According to r2SCAN, VCrPt2 [Cmmm] has a largest sphere-integrated spin magnetic moment of 2.94 Bohr magnetons.
At the r2SCAN level, NbFeCoIn [F-43m] shows a largest sphere-integrated spin magnetic moment of 2.15 Bohr magnetons.
According to r2SCAN, MnPd5Au2 [Pbam] has a largest sphere-integrated spin magnetic moment of 4.26 Bohr magnetons, a mean spin-splitting energy over the uppermost 1 eV of the occupied bands of 0.018 eV, a mean spin-splitting energy over the first 1 eV of the unoccupied bands of 0.030 eV and a total energy of the lowest non-AM ordering minus that of the lowest AM ordering of 10 meV per magnetic atom.
At the r2SCAN+rVV10 level, CaOsBr6 [C2/m] shows a largest sphere-integrated spin magnetic moment of 1.27 Bohr magnetons.
According to r2SCAN+U, ScMoO2 [C2/c] has a largest sphere-integrated spin magnetic moment of 2.13 Bohr magnetons.
According to r2SCAN, Fe5Si2B [I4/mcm] has a largest sphere-integrated spin magnetic moment of 2.34 Bohr magnetons and a total energy of the lowest non-AM ordering minus that of the lowest AM ordering of -213 meV per magnetic atom.
At the r2SCAN level, Cm6ReO12 [R-3] shows a largest sphere-integrated spin magnetic moment of 6.29 Bohr magnetons.
At the r2SCAN+rVV10 level, SnVSe4 [C2/m] shows a largest sphere-integrated spin magnetic moment of 1.42 Bohr magnetons.